DFT results

compound; case; functional; remark; result
Co_6 cluster on the clean Ti-terminated TiN(111) surface; minimum-energy configuration found, non-reacted with the surface; DFT-PBEsol; "the same calculation in r2SCAN+rVV10 missed its lab check; the slab's magnetism may be an artefact"; "energy per atom relative to the bulk metal 0.30 eV; binding energy per atom against free atoms (positive if bound) 5.52 eV; energy to split into adsorbed clusters of 4 and 2 atoms 1.21 eV; energy to split into adsorbed clusters of 3 and 3 atoms 1.13 eV"
Ru_4/CH3–Si(111) (one CH3 on each top-layer Si atom); minimum-energy configuration found, non-reacted with the surface; rev-vdW-DF2; the same calculation in r2SCAN+rVV10 missed its lab check; "energy per atom relative to the bulk metal 3.70 eV; binding energy per atom against free atoms (positive if bound) 3.46 eV"
cluster of 4 Rh atoms on freestanding single-layer MoS2 with one S vacancy per 16 top-layer S sites; minimum-energy configuration found, non-reacted with the surface; r2SCAN+rVV10; "this method missed its lab check; rests on an intact structure that is metastable against reacting with the surface"; "energy per atom relative to the bulk metal 1.66 eV; binding energy per atom against free atoms (positive if bound) 4.13 eV"
Rh_6/SiO2(101) (α-cristobalite, 2.4 OSiMe3 nm⁻², 2.4 OH nm⁻²); minimum-energy configuration found, non-reacted with the surface; DFT-PBEsol; "the same calculation in r2SCAN+rVV10 missed its lab check; may include a change of the surface itself; an atom lies within the surface"; "energy per atom relative to the bulk metal 2.67 eV; binding energy per atom against free atoms (positive if bound) 4.01 eV"